Ni3PdGeSi3 (space group R3, no. 146), neutral antisite palladium on the nickel sublattice (Pd_Ni), 32 atoms/cell by DFT (r2SCAN) => average outward movement of the atoms coordinating the defect site 0.056 Å, maximum atomic displacement in the host lattice 0.119 Å
InGa3Al4As8 (space group C2), neutral Al-on-Ga antisite (site 1 of 2), 32-atom cell by DFT (r2SCAN) => average outward movement of the atoms coordinating the defect site -0.004 Å, maximum atomic displacement in the host lattice 0.007 Å
GaZn3ScO6 (space group R3m, no. 160), neutral zinc vacancy (V_Zn) (site 3 of 3), 33 atoms/cell by DFT (r2SCAN) => average outward movement of the atoms coordinating the defect site 0.273 Å, maximum atomic displacement in the host lattice 0.329 Å
Bi2VZr3Hf3 (space group P31m, no. 157), neutral zirconium vacancy (Vac_Zr), 27 atoms/cell by DFT (r2SCAN) => average outward movement of the atoms coordinating the defect site -0.030 Å, maximum atomic displacement in the host lattice 0.279 Å
Ru4Ir5 (space group I4/mmm), neutral Ir vacancy (next to 6 Ir and 6 Ru), 27-atom cell by DFT (r2SCAN) => average outward movement of the atoms coordinating the defect site 0.009 Å, maximum atomic displacement in the host lattice 0.033 Å
SnPtLu (space group P31m, no. 157), neutral lutetium vacancy (V_Lu), 27 atoms/cell by DFT (r2SCAN) => average outward movement of the atoms coordinating the defect site -0.002 Å, maximum atomic displacement in the host lattice 0.157 Å
Rh4MgGe6 (space group I-42m, no. 121), neutral germanium vacancy (V_Ge) (site 2 of 2), 33 atoms/cell by DFT (r2SCAN) => average outward movement of the atoms coordinating the defect site 0.099 Å, maximum atomic displacement in the host lattice 0.378 Å
Mg2Ga (space group R32), neutral Mg vacancy (next to 4 Ga and 8 Mg), 24-atom cell by DFT (r2SCAN) => average outward movement of the atoms coordinating the defect site -0.049 Å, maximum atomic displacement in the host lattice 0.205 Å